crystal	symmetry	case	method	calculated E_gap [eV]
Cs3K2AuBi2	R-3m	+3.6% shear strain between [0001] and [11-20]	DFT (PBEsol)	0.56
CrCo2	Cm	-	DFT (PBEsol)	0.00
GdI3	-	sheet	HSE06 hybrid DFT	2.69
Th2FeSnN2As2	P-4m2	-	rSCAN	0.00